Calculated properties

With r2SCAN, we obtain for InSb2Se4Cl [#12] a compression modulus of 23 GPa.

Calculations on RbIrTaO6 [#44] with r2SCAN yield a compression modulus of 114 GPa.